{"formula": "tetragonal Fe5Pt4Ni", "sg": "No. 123", "xc": "PET-OMat-S (machine-learned potential)", "Voigt–Reuss–Hill shear modulus [GPa]": 119.4, "Hill Young's modulus EH [GPa]": 300.9, "elastic stiffness c11 [GPa]": 419.5, "elastic stiffness c12 [GPa]": 66.69, "elastic stiffness c13 [GPa]": 153.9, "elastic stiffness c33 [GPa]": 298.2}
{"formula": "monoclinic Mo3Hf2Ta3C8", "sg": "No. 10", "xc": "r²SCAN", "formation energy [eV/atom]": -0.6}
{"formula": "CBrAs", "sg": "R3m", "case": "-1.5% biaxial strain in the (0001) plane, other dimensions held", "xc": "rVV10", "remark": "doubtful", "me* [mₑ]": 0.94}
{"formula": "rhombohedral Rh2Pd3", "sg": "No. 166", "case": "+0.8% [1-100] uniaxial strain", "xc": "PBEsol", "mean atomic volume [Å3/atom]": 14}